DFT results

At the MACE-MPA-0 (machine-learned potential) level, ZrTiN$_2$ (space group No. 12) shows a volume of 11.0 Å³/atom.